r2SCAN+rVV10 run on C10H24ClGaN2O2 (space group P-1, #2) finished: effective mass of electrons = 2.00 m₀